Formula	Symmetry	Theory	Permittivity at 633 nm (ε1)	Permittivity at 633 nm (ε2)
NdAuSn intermetallic	No. 186	r²SCAN	11	38
BaSrPt intermetallic	No. 156	r2SCAN+rVV10	-3.3	7.0